Compound & System & Functional & Remark & Doping-induced shift of the lowest sublevel of the split valence band edge [eV] & Spectral weight of the lowest VBM-derived level [%] & Shift caused by doping in the second lowest of the levels split from the top of the valence band [eV] & Spectral weight of the second-lowest sublevel of the split valence band edge [%] \\
\hline
4H-SiC (P63mc) doped with 7.6×10²⁰ cm⁻³ Bi (1.56% of the C sublattice) & periodic array of neutral dopants, site beside 4 Si (hexagonal), at the undoped r2SCAN lattice, site symmetry 3m, no spin-orbit coupling & HSE06 on r2SCAN geometries & not checked against measurements; another form is close in energy, and other methods may prefer it; the valence band edge is ill-defined & -0.172 & 68 & 0.552 & 28 \\